According to PBEsol on HSE06 geometries, Ru on Hf's site in monoclinic HfO2 (P21/c) (charge -1, spin 1/2, about C1 symmetry, nucleus: Hf with 7 O at 2.04 to 2.25 Å, 3.32 Å from the atom with the most spin) has a Voronoi spin population of the atom of 0.002 electrons.
At the DFT-HSE06 level, the (F_{i} + Zn_{Si}) complex in Si (charge 0, spin 1/2, about Cs symmetry, nucleus: F with 1 Si at 1.65 Å and 1 Zn at 2.07 Å, part of the defect, 2.89 Å from the atom with the most spin) shows a Voronoi spin population of the atom of 0.020 electrons, a s-orbital spin population in the atom's PAW sphere of 0.001 electrons and an integrated p spin density inside the atomic PAW sphere of 0.006 electrons.
According to DFT-HSE06, Cr_{Si} in 4H-SiC (P63mc, #186) (4H polytype, charge +1, spin 1/2, on the hexagonal site of Si, about C1 symmetry, nucleus: Si with 4 C at 1.87 to 1.91 Å, 3.1 Å from the atom with the most spin, the higher in isotropic coupling's size of 2 such) has a Voronoi spin population of the atom of 0.008 electrons, a s-orbital spin population in the atom's PAW sphere of 0.002 electrons and an integrated p spin density inside the atomic PAW sphere of 0.006 electrons.
According to PBEsol on HSE06 geometries, Au_{i} in low quartz (SiO2) (charge 0, spin 1/2, about C1 symmetry, nucleus: Au with 4 O at 2.33 to 2.65 Å and 1 Si at 2.42 Å, part of the defect and with the most spin) (remark: this charge is never the stable one) has a Voronoi spin population of the atom of 0.405 electrons.
According to PBEsol on HSE06 geometries, v_{Ga} in GaP (charge -2, spin 1/2, about C3v symmetry, nucleus: Ga with 4 P at 2.32 to 2.39 Å, 4.48 Å from the atom with the most spin, mean of 6 alike) has a Voronoi spin population of the atom of 0.001 electrons.
At the r²SCAN on HSE06 geometries level, the (v_{Si} + v_{N}) complex in β-Si3N4 (P63/m, #176) (charge +1, spin 1, on the N site with 3 Si at a mean 1.73 Å, about C1 symmetry, nucleus: Si with 4 N at 1.69 to 1.74 Å, 1.69 Å from the atom with the most spin) shows a Voronoi spin population of the atom of 0.009 electrons.
According to r²SCAN on HSE06 geometries, the (v_{Ge} + B_{Ge}) complex in Ge (at the measured lattice, charge 0, spin 1/2, about Cs symmetry, nucleus: Ge with 3 Ge at 2.47 to 2.54 Å, 3.61 Å from the atom with the most spin, mean of 2 alike) (remark: sensitive to the k-mesh) has a Voronoi spin population of the atom of 0.029 electrons.
According to PBEsol on HSE06 geometries, Cu_{i} in zincblende Si0.5Ge0.5 (an ordered alloy, charge 0, spin 1/2, about Td symmetry, nucleus: Si with 4 Ge at 2.40 Å, 4.61 Å from the atom with the most spin, mean of 12 alike) (remark: probably depends on the cell's size) has a Voronoi spin population of the atom of 0.012 electrons.